compound, space group, method, mean distance from Ca to its 6 nearest neighbours [Å], mean distance from Sr to its 6 nearest neighbours [Å]
monoclinic SrCaC₂H₄O₆Cl₂, Cm, PBEsol, 2.469, 2.571